1. reaction Sc(Me-amd)3* → Sc(CH3NC(CH3)NCH2)(Me-amd)2* + H* on Sc/Si-terminated ScSi(010) (axes c < a < b), Me-amd: N,N'-dimethylacetamidinate: r2SCAN+rVV10//rev-vdW-DF2 (remark: this method puts whole depositions too far uphill) ΔE_rxn (species adsorbed separately) 0.01 eV
2. amorphous SiO2 network averaging 1/6 OH group per Si atom (model stoichiometry Si36O75H6), reaction Si-OH + CH3OH → Si-OCH3 + H2O of one molecule with one Si-OH bond, at one 1.61 Å bond picked for a low transition state, with the attacked Si bonded to 4 O, and the leaving O to 1 H and 1 Si at an angle of 120° to the bond: PBE0-D3(BJ) on r2SCAN+rVV10 geometries (remark: the same calculation in r2SCAN+rVV10 missed its lab check on reaction energies; the glass is a bond-switching model) energy change on reaction (starting from the free gas and the empty glass, by-product lost to the gas phase, negative if energetically favoured) -0.08 eV
3. surface reaction SiHCl3* ⟶ SiHCl2* + Cl* over Si-terminated MnP-type RhSi (011) (b < a < c) bearing 12.6 Si per nm² of precoverage, 1.58 nm² cell: r2SCAN+rVV10//rev-vdW-DF2 (remark: not checked against measurements; the surface itself rearranges; the search may have missed a lower arrangement of the layer) ΔE_rxn (species adsorbed separately) -0.86 eV
4. Nb2O5 in the amorphous state, reaction Nb-O + CH3OH → Nb-OCH3 + H-O of one molecule with one Nb-O bond, at one 1.8 Å bond picked for a low product, with the attacked Nb bonded to 5 O, and the leaving O to 2 Nb at an angle of 142° to the bond: rev-vdW-DF2 on r2SCAN+rVV10 geometries (remark: the same calculation in r2SCAN+rVV10 missed its lab check on reaction energies; a learned potential made the glass; other bonds change too; the search is unsure in glasses with a metal; the attacked bond doesn't fully break) energy of the product minus that of the free molecule plus the empty glass -0.73 eV